Simulation summary

A-type gadolinium oxide (0001) surface, 17.3 Å film
functional: PBEsol
remark: doubtful: it includes the strain energy of another functional's geometry
surface energy: 0.82 J/m²

Ni3Pd2 (001) surface [C2/m], 16.4 Å film
functional: MEAM (force field)
surface energy: 1.71 J/m²

zinc-blende niobium nitride (110) surface, 10.1 Å film
functional: PBE
surface energy: 0.88 J/m²

Hg4ZnSe5 [R3m], (11-20) surface, 6.5 Å film
functional: PET-OMAD-S (machine-learned potential)
surface energy: 0.22 J/m²

monoclinic InGaO3 [C2/m], (001) surface, 11.9 Å film
functional: MACE-MPA-0 (machine-learned potential)
surface energy: 1.25 J/m²

Fe2Ni3 [C2/m], (100) surface, 3.6 Å film
functional: EAM (force field)
surface energy: 1.71 J/m²

theta-alumina (100) surface, 5.8 Å film
functional: BLYP
remark: doubtful: it includes the strain energy of another functional's geometry
surface energy: 0.58 J/m²
observed: Al2O3 (phase not stated): mean surface energy 0.905 J/m² (polycrystal)

monoclinic zirconia (001) surface [P2_1/c], 5.3 Å film
functional: PBEsol
remark: doubtful: it includes the strain energy of another functional's geometry
surface energy: 1.31 J/m²
observed: ZrO2 (monoclinic, P21/c): mean surface energy 3.4 J/m² (surface enthalpy, anhydrous surface, averaged over facets, calorimetry on nanoparticles)

NiAs-type PtSn [P63/mmc], (11-20) surface, 4.1 Å film
functional: PBEsol
surface energy: 1.05 J/m²

antifluorite Mg2Sn [Fm-3m], (111) surface, 3.9 Å film
functional: r2SCAN
surface energy: 0.56 J/m²

Sn3PbO8 (010) surface [Cmmm], 10.3 Å film
functional: PBEsol
surface energy: 1.01 J/m²

Ti3CN2 (010) surface [Immm], 8.5 Å film
functional: optB88-vdW
remark: doubtful: it includes the strain energy of another functional's geometry
surface energy: 1.64 J/m²

HfMoAs2 [Imm2], (010) surface, 5.3 Å film
functional: PET-OMAD-S (machine-learned potential)
surface energy: 2.15 J/m²

Zn2SeTe (11-20) surface [P3m1], 6.2 Å film
functional: LDA
surface energy: 0.40 J/m²

In2AsSb (100) surface [Pmn2_1], 4.5 Å film
functional: MACE-MPA-0 (machine-learned potential)
surface energy: 0.35 J/m²

orthorhombic yttrium chromite (100) surface, 11.2 Å film
functional: LDA
remark: not the ground state; doubtful: it includes the strain energy of another functional's geometry
surface energy: 1.82 J/m²

platinum(II) oxide (PtO) [P4_2/mmc], (101)-oriented surface, 8.0 Å film
functional: PBEsol
surface energy: 1.04 J/m²

gallium antimonide (GaSb), (110)-oriented surface, 4.3 Å film
functional: PBEsol
surface energy: 0.47 J/m²

WGeSi (100) surface [I4mm], 6.5 Å film
functional: LDA
remark: doubtful: it includes the strain energy of another functional's geometry
surface energy: 2.68 J/m²

CuPt-ordered GaAlAs2 [R3m], (11-20) surface, 10.1 Å film
functional: PET-OMAD-S (machine-learned potential)
surface energy: 0.71 J/m²

NiAuSn2 [P-3m1], (11-20) surface, 6.3 Å film
functional: MACE-MPA-0 (machine-learned potential)
surface energy: 0.79 J/m²

orthorhombic LaScO3 [Pnma], (100) surface, 8.6 Å film
functional: PBE
remark: doubtful: it includes the strain energy of another functional's geometry
surface energy: 1.11 J/m²

AgGaO2 [I-42d], (110) surface, 5.4 Å film
functional: PBEsol
surface energy: 0.99 J/m²

Ag2S [Cmcm], (100) surface, 7.0 Å film
functional: LDA
remark: doubtful: it includes the strain energy of another functional's geometry
surface energy: 0.61 J/m²

rock-salt cadmium sulfide (001) surface [Fm-3m], 8.1 Å film
functional: vdW-DF2
surface energy: 0.45 J/m²

Ni2TlS2 [I4/mmm], (100) surface, 7.4 Å film
functional: PBE
remark: doubtful: it includes the strain energy of another functional's geometry
surface energy: 0.31 J/m²

Nb2TaC3 (010) surface [Immm], 9.0 Å film
functional: PBE
surface energy: 1.47 J/m²

monoclinic dicopper tin trisulfide (010) surface, 11.4 Å film
functional: SCAN
remark: doubtful: it includes the strain energy of another functional's geometry
surface energy: 0.52 J/m²

L10 NiFe [P4/mmm], (110) surface, 10.5 Å film
functional: PET-OMat-S (machine-learned potential)
surface energy: 2.48 J/m²

TiPtSi2 [Pmn21], (100) surface, 5.3 Å film
functional: SevenNet-l3i5 (machine-learned potential)
surface energy: 1.53 J/m²

rock-salt CaO [Fm-3m], (110) surface, 5.1 Å film
functional: PBE+D3(BJ)
remark: doubtful: it includes the strain energy of another functional's geometry
surface energy: 1.97 J/m²
observed: CaO (Fm-3m): mean surface energy 1.31 J/m² (296 K, total surface energy, heat of solution)

Co3Si (0001) surface [P6_3/mmc], 3.9 Å film
functional: PBEsol
surface energy: 2.54 J/m²